rev-vdW-DF2 predicts that Ni(CH3CH(CH3)NCHCHNC(CH3)CH3)(iPr-dad) adsorbed on Ni/Si-terminated NiSi(010) (axes b < a < c) (iPr-dad: 1,4-diisopropyl-1,4-diazabutadiene) (remark: some starts fell apart, so it may be short-lived) has a shortest Ni–Si bond length between adsorbate and surface of 2.28 angstrom, a shortest bond between an Ni atom of the adsorbate and an Ni atom of the surface of 2.57 angstrom, a shortest C–Ni bond length between adsorbate and surface of 2.14 angstrom, a shortest C–Si bond length between adsorbate and surface of 1.98 angstrom, a shortest N–Si bond length between adsorbate and surface of 1.82 angstrom and a shortest N–Ni bond length between adsorbate and surface of 2.01 angstrom.